Formula  Space group  Case  Theory  Ionization energy [eV]
Cu2CdGeSe2S2  C2, no. 5  (101) surface plane, CuS termination above CdGeSe2, from the bulk band edges  r²SCAN  5.2